Calculated properties

* dehydrated amorphous SiO2 with strained, exposed Si sites and 1.4 free OH/nm², O atom (bonded to C and Hf; one of 2 alike) of intact adsorbed Hf(OMe)4, coverage 0.69 × 10¹⁴ cm⁻²: HSE06 ΔSCF on r²SCAN+rVV10 geometries (remark: its lab check passed, but had no case like this; one small patch, and a learned potential made the glass; the surface is metastable, as it has a lower form; at best metastable, as a reacted form is lower) BE(O 1s) relative to E_vac of the surface prior to adsorption (single-line experimental calibration) 537.94 eV, XPS chemical shift of O 1s from the substrate component -0.22 eV